Computed values

Within PBEsol, orthorhombic CsNiO₂ [Cmcm, #63] (antiferromagnetic order between adjacent (001) planes) is found to have a density of states within about 0.4 eV of the Fermi level of 0.652 states/eV per atom, a largest spin moment on one atom of 0.000 μB and an energy relative to the ferromagnetic start of 41.90 meV per Ni atom.

Within LDA, tetragonal AsKSr [P4/nmm, #129] (in the unit cell of KSrSb) is found to have a calculated band gap of 0.57 eV.